DFT results

compound	case	functional	remark	weakening of adsorption relative to the clean surface (positive if weaker) [eV]
HCHO adsorbed on Rh(111) precovered with 1.9 (MeCp) per nm²	1.57 nm² cell	rev-vdW-DF2	this method missed its lab check on clean surfaces; the clean surface's cell may differ in width	0.04
Ru(CH3NC(CH3)NCH2)(Me-amd)(CO)2 adsorbed on Ru(0001) precovered with 12.6 Si per nm²	1.59 nm² cell, Me-amd: N,N'-dimethylacetamidinate	RPBE//rev-vdW-DF2	the same calculation in rev-vdW-DF2 missed its lab check on clean surfaces; the surface itself rearranges; the layer rearranges into a higher form than its reference, and a lower one may exist; an adsorbed state may be short-lived; the layer has a lower arrangement that the search missed; the search may have missed a lower arrangement of the layer; the clean surface was searched harder than the layer; it binds differently on the clean surface	1.12
Ir(CH2CHCH2)3* on O-precovered Ir(211), 7.7 O nm⁻²	1.82 nm² cell	optB88-vdW//rev-vdW-DF2	the same calculation in rev-vdW-DF2 missed its lab check on clean surfaces; it binds differently on the clean surface	2.95
NH2NH adsorbed on the Mo(321) surface precovered with 1.2 × 10^14 C6H6/cm²	1.67 nm² cell	r²SCAN+rVV10//rev-vdW-DF2	the same calculation in rev-vdW-DF2 missed its lab check on clean surfaces; the clean surface's cell may differ in width	0.14